Computed values

formula, system, theory, remark, result
polar Pca2₁ HfO2 with cation-site fractions of 3.12% Ba and 3.12% W, "mechanically free, single Hf30BaWO64 SQS, monodomain, long axis as 1, polarization as 3, sign of P taken from the fluorite reference", r2SCAN+rVV10, not checked against measurements, "piezoelectric constant d33 -2.7 pm/V; piezoelectric constant d31 -5.6 pm/V; piezoelectric constant d32 -1.1 pm/V; piezoelectric constant d15 -3.3 pm/V; piezoelectric constant d24 7.7 pm/V; piezoelectric constant d33,f of a clamped film (along c) -4.60 pm/V"
"Be and Zr co-doped wurtzite GaN (4.17% and 4.17% of cation sites, respectively)", "zero stress, single Ga44Be2Zr2N48 SQS, monodomain state", HSE, the same calculation in r2SCAN+rVV10 missed its lab check, "piezoelectric constant d33 3.1 pm/V; piezoelectric constant d31 -1.5 pm/V; piezoelectric constant d15 -2.8 pm/V; piezoelectric constant d33,f of a clamped film (along c) 2.26 pm/V"
"wurtzite AlN co-doped with 25% Mg and 25% Zr on the cation sublattice, with the dopants restricted to every other basal plane", "fully relaxed Al24Mg12Zr12N48 supercell, single-domain", LDA, the same calculation in r2SCAN+rVV10 missed its lab check, "piezoelectric constant d33 26.8 pm/V; piezoelectric constant d31 -9.9 pm/V; piezoelectric constant d15 -6.2 pm/V; piezoelectric constant d33,f of a clamped film (along c) 13.28 pm/V"
"La-doped ferroelectric orthorhombic HfO2 (Pca2_1, 12.5% of cation sites) with charge-compensating vacancies on 3.12% of the O sites and the dopants successively filling adjacent cation planes perpendicular to the a axis", "zero stress, Hf28La4O62 supercell, single domain, axis 1 ∥ long axis, axis 3 ∥ P (fluorite reference)", HSE, not checked against measurements, "piezoelectric constant d33 -0.8 pm/V; piezoelectric constant d31 -1.8 pm/V; piezoelectric constant d32 -1.0 pm/V; piezoelectric constant d15 -0.4 pm/V; piezoelectric constant d24 9.2 pm/V; piezoelectric constant d33,f of a clamped film (along c) -1.72 pm/V"
"Ga and Gd co-doped wurtzite AlN (4.17% and 4.17% of cation sites, respectively)", "zero stress, single Al44Ga2Gd2N48 SQS, monodomain state", r2SCAN+rVV10, this method missed its lab check, "piezoelectric constant d33 5.6 pm/V; piezoelectric constant d31 -2.4 pm/V; piezoelectric constant d15 -3.2 pm/V; piezoelectric constant d33,f of a clamped film (along c) 4.15 pm/V"
polar Pca2₁ Hf0.5Zr0.5O2 with cation-site fractions of 3.12% Y and 3.12% P, "mechanically free, single Hf15Zr15YPO64 SQS, monodomain, long axis as 1, polarization as 3, sign of P taken from the fluorite reference", r2SCAN+rVV10, not checked against measurements, "piezoelectric constant d33 -1.9 pm/V; piezoelectric constant d31 -3.1 pm/V; piezoelectric constant d32 -2.4 pm/V; piezoelectric constant d15 -2.2 pm/V; piezoelectric constant d24 7.9 pm/V; piezoelectric constant d33,f of a clamped film (along c) -3.73 pm/V"